DFT results

formula; space group; theory; remark; AlP–InP mixing energy (F-43m endmembers as reference) [meV per atom]
ordered Al0.25In0.75P; P-43m, cubic; r²SCAN; doubtful: it includes the strain energy of another functional's geometry; 9.034